Computed values

O at the Σ11 (113)[1$\bar{1}$0] symmetric tilt grain boundary in fcc Ir, substituting for Ir, 1.17 solute atoms per nm² by PBEsol + Landauer transport (remark: the same calculation in r2SCAN missed its lab check on pure metals' clean boundaries; may not be converged) → segregation-induced change in GB specific resistance 0.074 fΩ m², resistance-area product 0.355 fΩ m², mean electron reflection probability 42.1 %, Landauer conductance per unit cross-sectional area 1.187 ×10¹⁵ S/m²